DFT results

- ScIr3 (I4/mmm): r²SCAN optical absorption per unit volume of a small spherical particle in water between 400 and 700 nm 11 μm²/μm³, optical absorption per unit volume of a small spherical particle in water between 700 and 1350 nm 3.4 μm²/μm³
- Ag2 Ga3 Mg4 (No. 12): r²SCAN optical absorption per unit volume of a small spherical particle in water between 400 and 700 nm 7.6 μm²/μm³, optical absorption per unit volume of a small spherical particle in water between 700 and 1350 nm 2.4 μm²/μm³
- Ni8 Sn1 (No. 139): r²SCAN optical absorption per unit volume of a small spherical particle in water between 400 and 700 nm 18 μm²/μm³, optical absorption per unit volume of a small spherical particle in water between 700 and 1350 nm 3.9 μm²/μm³
- Au7 Pd5 Sr1 (No. 44): r²SCAN optical absorption per unit volume of a small spherical particle in water between 400 and 700 nm 21 μm²/μm³, optical absorption per unit volume of a small spherical particle in water between 700 and 1350 nm 6.0 μm²/μm³
- Ca2AgSn5 (I-42m): r²SCAN optical absorption per unit volume of a small spherical particle in water between 400 and 700 nm 12 μm²/μm³, optical absorption per unit volume of a small spherical particle in water between 700 and 1350 nm 2.7 μm²/μm³
- Au1 Mn1 Ni4 (No. 216): r²SCAN optical absorption per unit volume of a small spherical particle in water between 400 and 700 nm 17 μm²/μm³, optical absorption per unit volume of a small spherical particle in water between 700 and 1350 nm 4.7 μm²/μm³
- Hf3 Zn1 (No. 221): r²SCAN optical absorption per unit volume of a small spherical particle in water between 400 and 700 nm 16 μm²/μm³, optical absorption per unit volume of a small spherical particle in water between 700 and 1350 nm 3.7 μm²/μm³
- BaCaPt2Sn2 (P-3m1): r²SCAN optical absorption per unit volume of a small spherical particle in water between 400 and 700 nm 26 μm²/μm³, optical absorption per unit volume of a small spherical particle in water between 700 and 1350 nm 6.0 μm²/μm³
- Ta2Nb4W (P-1): r²SCAN optical absorption per unit volume of a small spherical particle in water between 400 and 700 nm 13 μm²/μm³, optical absorption per unit volume of a small spherical particle in water between 700 and 1350 nm 4.9 μm²/μm³
- PuSi2 (P6/mmm): r²SCAN optical absorption per unit volume of a small spherical particle in water between 400 and 700 nm 13 μm²/μm³, optical absorption per unit volume of a small spherical particle in water between 700 and 1350 nm 3.5 μm²/μm³
- CaPt2As2 (P4/nmm): r²SCAN optical absorption per unit volume of a small spherical particle in water between 400 and 700 nm 24 μm²/μm³, optical absorption per unit volume of a small spherical particle in water between 700 and 1350 nm 5.6 μm²/μm³
- BaNi3Sb2 (C2/m): r²SCAN optical absorption per unit volume of a small spherical particle in water between 400 and 700 nm 22 μm²/μm³, optical absorption per unit volume of a small spherical particle in water between 700 and 1350 nm 9.0 μm²/μm³
- Ba2Ni2Ge (R-3m): r2SCAN+rVV10 optical absorption per unit volume of a small spherical particle in water between 400 and 700 nm 25 μm²/μm³, optical absorption per unit volume of a small spherical particle in water between 700 and 1350 nm 8.4 μm²/μm³
- FeRh4Zn2Si (P4/mmm): r²SCAN optical absorption per unit volume of a small spherical particle in water between 400 and 700 nm 11 μm²/μm³, optical absorption per unit volume of a small spherical particle in water between 700 and 1350 nm 4.7 μm²/μm³
- Ga13 Mg2 (No. 166): r²SCAN optical absorption per unit volume of a small spherical particle in water between 400 and 700 nm 7.0 μm²/μm³, optical absorption per unit volume of a small spherical particle in water between 700 and 1350 nm 2.5 μm²/μm³
- S22 Tm15 (No. 12): r²SCAN optical absorption per unit volume of a small spherical particle in water between 400 and 700 nm 1.2 μm²/μm³, optical absorption per unit volume of a small spherical particle in water between 700 and 1350 nm 1.4 μm²/μm³